Simulation summary

Formula & Space group & Case & Method & Remark & Result \\
\hline
ordered ZnSe0.25S0.5Te0.25 & Cm & +3.6% [100] uniaxial strain & PET-OMat-S (machine-learned potential) & - & E(ε) − E(0) 6.416 meV/atom; tension-positive uniaxial stress 2.511 GPa \\
MnAu2 & Immm & - & hybrid DFT (HSE06) & without LO-TO splitting & ω_max(Γ) 176 cm⁻¹ \\
W3Cu2 & I4/mmm & - & HSE12s+SOC & - & calculated band gap 0.00 eV \\
Cs2Pd2PtSe4 & Fmmm & (010) plane strained biaxially by +0.75% & MACE-MPA-0 (machine-learned potential) & - & E(ε) − E(0) 0.251 meV/atom; avg. in-plane stress (+ = tension) 0.175 GPa \\
NaKInGaF6 & F-43m & +3% shear strain between [001] and [110] & DFT (r2SCAN) & - & E(ε) − E(0) 0.506 meV/atom; stress in shear 0.399 GPa \\
magnesium selenate & I-4 & (001) plane strained biaxially by +0.75% & DFT-PBEsol & - & E(ε) − E(0) 0.100 meV/atom; avg. in-plane stress (+ = tension) 0.117 GPa \\
In3AlNSb3 & Amm2 & - & DFT-PBEsol & - & atomic volume 27.6 Å³ per atom \\
PbCd3Se2Te2 & Amm2 & - & DFT (r2SCAN) & - & lowest zone-centre optic mode frequency (negative when imaginary) 20.50 cm⁻¹; average lattice thermal conductivity at 300 K 1.182 W/m-K; direction-averaged lattice contribution to the thermal conductivity at 300 K with every element isotopically pure 1.186 W/m-K \\